Simulation summary

GGA-PBEsol predicts that Ca2Pd3Si (R-3m) has a density of states within about 0.2 eV of the Fermi level of 0.341 states/eV per atom, a shear modulus (Hill average) of 42.68 GPa, a Young's modulus (Hill average) of 113.1 GPa, an elastic constant C11 of 183.3 GPa, an elastic constant C12 of 65.56 GPa and an elastic constant C13 of 68.86 GPa.
r2SCAN meta-GGA predicts that CuAl2-type Zr<sub>2</sub>Ni (+1.5% uniaxial strain along [110]) has a density of states within about 0.2 eV of the Fermi level of 0.938 states/eV per atom, an energy relative to the unstrained cell of 0.333 meV/atom and a uniaxial stress, positive in tension of 0.314 GPa.
GGA-PBEsol predicts that tetragonal MoPd<sub>3</sub> (I4/mmm, #139) has a density of states within about 0.2 eV of the Fermi level of 0.759 states/eV per atom, a mean Fermi velocity of 3.808 10⁵ m/s, a shear modulus (Hill average) of 104.6 GPa, a Young's modulus (Hill average) of 274.6 GPa, an elastic constant C11 of 331.4 GPa and an elastic constant C12 of 210.8 GPa.
DFT-LDA gives tetragonal TiNbMoAl (P4mm, #99) (+1.8% shear strain between [001] and [110]) a density of states within about 0.2 eV of the Fermi level of 0.468 states/eV per atom, a mean Fermi velocity of 3.092 10⁵ m/s, an energy relative to the unstrained cell of 1.313 meV/atom and a shear stress of 1.483 GPa.
BEEF-vdW gives tetragonal TaNi<sub>6</sub>Al (P4/mmm, #123) a density of states within about 0.2 eV of the Fermi level of 0.188 states/eV per atom.
HSE12s predicts that orthorhombic LaMnSi<sub>2</sub> (Cmcm, #63) has a density of states within about 0.2 eV of the Fermi level of 0.288 states/eV per atom, a spin polarisation near the Fermi level of -8.39 % and a largest spin moment on one atom of 4.369 μB. As measured, LaMnSi2 (Cmcm) has an ordered moment of 2.07 μB (TbFeSi2 type, for Mn, neutron diffraction).
WC gives hexagonal BaTlS<sub>6</sub>I (P-6m2, #187) (remark: doubtful) a density of states within about 0.2 eV of the Fermi level of 0.302 states/eV per atom.
r2SCAN+D3(BJ) gives orthorhombic Al<sub>4</sub>NAs<sub>3</sub> (Amm2, #38) a density of states within about 0.2 eV of the Fermi level of 0.074 states/eV per atom.
r2SCAN meta-GGA gives orthorhombic Ba<sub>2</sub>Bi<sub>3</sub> (Immm, #71) (+1% biaxial strain in the (001) plane) a density of states within about 0.2 eV of the Fermi level of 0.450 states/eV per atom, an energy relative to the unstrained cell of 2.024 meV/atom and a mean in-plane stress, positive in tension of 0.790 GPa.
GGA-PBEsol predicts that MgSnTe2 (R-3m) (at 2 GPa) has a density of states within about 0.2 eV of the Fermi level of 0.035 states/eV per atom.
DFT-LDA predicts that cubic TiNbMn<sub>4</sub> (F-43m, #216) has a density of states within about 0.2 eV of the Fermi level of 1.666 states/eV per atom and a largest spin moment on one atom of 0.000 μB.
DFT-LDA predicts that rhombohedral Y<sub>2</sub>VPt<sub>3</sub> (R-3m, #166) has a density of states within about 0.2 eV of the Fermi level of 1.062 states/eV per atom, a spin polarisation near the Fermi level of 23.19 % and a largest spin moment on one atom of 1.037 μB.
r2SCAN+rVV10 gives rocksalt mercuric oxide (Fm-3m, #225) a density of states within about 0.2 eV of the Fermi level of 0.369 states/eV per atom and a mean Fermi velocity of 3.033 10⁵ m/s.
r2SCAN meta-GGA predicts that Hf3Sn (Pm-3m) has a density of states within about 0.2 eV of the Fermi level of 0.794 states/eV per atom, a mean Fermi velocity of 3.321 10⁵ m/s, a Drude plasma energy (mean over directions) of 3.649 eV, a Drude plasma energy (in the basal plane) of 3.639 eV, a Drude plasma energy (along c) of 3.669 eV and a resistivity times mean free path, ρλ (mean over directions) of 16.40 10⁻¹⁶ Ω m².
HSE06 hybrid DFT gives ZnCo3Ge2 (P6/mmm) a density of states within about 0.2 eV of the Fermi level of 0.196 states/eV per atom, a spin polarisation near the Fermi level of -17.44 % and a largest spin moment on one atom of 1.492 μB.
optB86b-vdW+SOC gives orthorhombic MnPd<sub>5</sub> (Cmmm, #65) a density of states within about 0.2 eV of the Fermi level of 1.141 states/eV per atom, a largest spin moment on one atom of 3.873 μB and a largest orbital moment on one atom, in size of 0.012 μB.